Calculated properties

* ScVAlAs (100) (Pmn21), thickness t = 3.7 Å: BLYP (remark: doubtful: it includes the strain energy of another functional's geometry) surface energy 0.70 J/m2
* δ-TiH2 (Fm-3m), (111) surface, 17.9 Å film: DFT-PBE surface energy 1.28 J/m2
* Fe2CoPd (P4/mmm), (110) surface, 3.9 Å film: DFT-PBE surface energy 1.94 J/m2
* rock-salt GdSb (001), thickness t = 15.3 Å: DFT-PBE (remark: doubtful: it includes the strain energy of another functional's geometry) surface energy 0.52 J/m2